Calculations on the reaction Zr(py)2* + 4 F* → Zr vacancy + ZrF4(py)2(g) (py = pyridine) at a top Zr atom (originally bonded to 6 F) on amorphous ZrF₄ model (1.39 nm² cell) with HSE06-D3(BJ)//r2SCAN+rVV10 (remark: not checked against measurements; one site of one small amorphous model) yield a desorption energy of the volatile etch product of 3.84 eV.
Calculations on polar orthorhombic (Pca21) ZrO2 with Sn on 6.25% of the cation sites ((001) film at +2% biaxial strain, one quasi-random Zr30Sn2O64 cell, uniform polarization reversal through the tetragonal structure) with DFT-LDA (remark: not checked against measurements; the tetragonal structure is no minimum here, so the path may pass by others) yield a polarization reversal barrier of 39.4 meV per formula unit, a total energy change on polarization reversal with the dopant configuration frozen of 1.4 meV per formula unit and a switched charge density along c divided by two (P_s) of 47.2 μC/cm².
With HSE06 hybrid DFT, we obtain for Pb on Mo's site in 2H-MoTe2 [P63/mmc] a highest stable charge state of 1 e.
Calculations on an O interstitial defect in tungsten mononitride [Pm3̄m] (O takes a site of N and pushes that atom out, under 1 bar of O2, if no compound forms) with RPBE on rescaled r2SCAN geometries (remark: not checked against measurements; the lowest interstitial has a host atom off its site, which may take a high barrier to reach; in the undisturbed crystal it would dissolve less, bind to vacancies much more strongly and perhaps move faster; beyond the dilute limit, so only a formal value) yield a log10 of the oxygen solubility (atoms per host atom) at 100 °C of 12.7, a log10 of the oxygen solubility (atoms per host atom) at 400 °C of 5.1 and a log10 of the oxygen solubility (atoms per host atom) at 800 °C of 1.6.
With r2SCAN on HSE06 geometries, we obtain for a complex of Be incorporated on the B sublattice and a vacant B site in hexagonal boron nitride (at the measured lattice, charge -1, spin 1/2, about C1 symmetry, nucleus: N with 2 B at 1.39 to 1.41 Å, with the most spin) (remark: in a test radical the isotropic part was over 25% off the all-electron value) a ¹⁴N Fermi contact hyperfine constant of 86.4 MHz and a ¹⁴N anisotropic hyperfine constant b (A∥ = a + 2b) of 40.3 MHz.
With optB88-vdW//rev-vdW-DF2, we obtain for P/NiAl(100) adlayer system with atomic P on the Al termination (1.0 nm² cell) (remark: not checked against measurements) an E_form per adsorbate (mean, 1.0 nm⁻², reference states PH₃(g), H₂(g)) of -2.00 eV, an E_form per adsorbate (mean, 4.0 nm⁻², reference states PH₃(g), H₂(g)) of -1.70 eV, an E_form per adsorbate (mean, 6.0 nm⁻², reference states PH₃(g), H₂(g)) of -1.35 eV, an E_form per adsorbate (mean, 10.0 nm⁻², reference states PH₃(g), H₂(g)) of -0.93 eV, an E_form per adsorbate (mean, 12.1 nm⁻², reference states PH₃(g), H₂(g)) of -0.80 eV and an E_form per adsorbate (mean, 13.1 nm⁻², reference states PH₃(g), H₂(g)) of -0.70 eV.
With r2SCAN-D4/SMD//B3LYP-D4, we obtain for the wet-etch reaction in which liquid water breaks the Si-Si bond of silicon modeled as a Si(SiH₃)F₂-SiH₃ cluster (4 further explicit waters, in pure water, associative path) (remark: this method missed its lab check) a Gibbs energy change ΔG for forming the prereaction complex from the separated reactants at 25 °C of 23.9 kJ mol⁻¹, a ΔG_TS1 referenced to the separate reactants (Si–O bond making and H transfer, T = 25 °C) of 32.2 kJ mol⁻¹, a ΔG(INT) vs. separated reactants (adduct, 25 °C) of 18.3 kJ mol⁻¹, a G_TS2 − ΣG(isolated reactants) at 25 °C (cleavage of the Si–Si bond and transfer of H) of 68.7 kJ mol⁻¹ and a relative free energy of the product complex (PC) at 25 °C, with the sum of the isolated reactants set to zero of -100.3 kJ mol⁻¹.
Calculations on Si₂H₆* → SiH₃SiH₂* + H* on Cl-precovered, Si-terminated tetragonal MoSi₂(112) (4.8 Cl/nm²) (1.24 nm² cell) with rev-vdW-DF2 (remark: this method missed its lab check on clean surfaces' barriers; the surface itself rearranges; the layer rearranges into a higher form than its reference, and a lower one may exist; any barrier to entering the layer is left out; only an estimate, as no saddle converged) yield a saddle-point energy with respect to the gaseous reactant of 0.01 eV.
With r2SCAN+rVV10 on r2SCAN geometries, we obtain for the recoil ejection of H from the surface of initially bare Mo(110), then modified (added H: 3.6 per nm²) (kick along the outward normal to the H atom, which has 3 H-Mo bonds to the surface and is outermost, 0.84 nm² cell at 0 K) (remark: the same calculation in r2SCAN missed its lab check on differences between elements' cohesive energies) a single-point removal energy of neutral H with no geometry optimization of 3.24 eV.
With r2SCAN meta-GGA, we obtain for Y incorporated on the Mg sublattice in magnesium aluminate spinel [Fd3̄m] an unpaired electron count at charge +1 of 0.0 and an unpaired electron count at charge 0 of 1.
Calculations on an O atom (bonded to 2 In and 1 Ga; 1.72 Å from the defect) at interstitial H (charge -1; as a hydroxyl; nearest metals Ga at 2.4 Å, In at 2.6 Å, In at 2.7 Å, In at 2.7 Å and In at 3.2 Å) in In-Ga-Zn oxide (amorphous, 10:1:1 metal atomic ratio) with r2SCAN meta-GGA (remark: not checked against measurements; a learned potential made the glass; metals trap two of the electrons, and in HSE06 such forms are almost never as stable as charge +1; includes a lasting rearrangement of the glass; without the cell's charged background, about 0.2 eV higher per unit of positive charge; with the core hole its sign may differ) yield an initial-state O 1s core-level binding energy shift relative to the O average in the defect-free film of 0.37 eV and an O 1s binding energy shift in the initial-state approximation, relative to the same atom without the defect of 0.32 eV.
With DFT (PBEsol), we obtain for the band of the symmetric N-H stretch of weakly hydrogen-bonded NH2 bonded to Si (one mode per cell) at the reacting site after the step N-H* + SiH3(NiPr2) → N-SiH3* + HNiPr2 on NH₂/NH-terminated β-Si₃N₄(0001) (6.0 NH₂ nm⁻², 6.0 NH nm⁻²) (1.5 nm² cell) (remark: not checked against measurements; the product may have lower forms) an integrated IR absorption intensity per cell, polarised along the surface normal of 0.3 km/mol.